Compound, Case, Functional, Remark, Result
"dried amorphous SiO2 with 1.4 × 10¹⁴ free OH/cm² and strained, exposed surface Si", "reaction SiMe3(NMe2) → SiMe3* + NMe2* (opening one of the surface's Si-O bonds; SiMe3(NMe2) = (dimethylamino)trimethylsilane), simulation cell cross-section 1.45 nm²", r2SCAN+rVV10, an unconfirmed saddle; one patch of a glass that a learned potential made; the slab has a lower form, Si-O distance at the transition state (a bond that the reaction forms) 2.04 Å; N-Si distance at the transition state (a bond that the reaction forms) 1.81 Å; Si-N distance at the transition state (a bond that the reaction breaks) 2.02 Å; O-Si distance at the transition state (a bond that the reaction breaks) 2.57 Å; lower bound on the transition state's imaginary frequency 85 cm-1
(110) surface of silicon with every outermost atom terminated by a single hydrogen atom, "etch step (*Si)(*SiH)2SiCl + H2O(g) → (*Si)(*SiH)SiCl(OH) + *SiH2 (H2O breaking the Si-Si chain bond), supercell cross-section 1.25 nm²", r2SCAN+rVV10, -, Si-O distance at the transition state (a bond that the reaction forms) 1.80 Å; Si-H distance at the transition state (a bond that the reaction forms) 1.67 Å; O-H distance at the transition state (a bond that the reaction breaks) 1.37 Å; Si-Si distance at the transition state (a bond that the reaction breaks) 2.72 Å; lower bound on the transition state's imaginary frequency 956 cm-1
"OH/NH-terminated β-Si3N4(0001) (6.0 OH/nm², 6.0 NH/nm²)", "etch step (*N)2(*NH)Si(OH) + H2O(g) → (*N)2Si(OH)2···*NH2 (H2O adding across the Si-N back bond (to *NH), with a neighbouring group of the surface as the proton's relay), supercell cross-section 1.50 nm²", r2SCAN+rVV10, "the surface is metastable, as it has a lower form", "Si-O distance at the transition state (a bond that the reaction forms) 1.91 Å; O-H distance at the transition state (a bond that the reaction forms) 1.36 Å; N-H distance at the transition state (a bond that the reaction forms) 1.07 Å; O-H distance at the transition state (a bond that the reaction breaks, shorter of two) 1.10 Å; O-H distance at the transition state (a bond that the reaction breaks, longer of two) 1.56 Å; lower bound on the transition state's imaginary frequency 277 cm-1"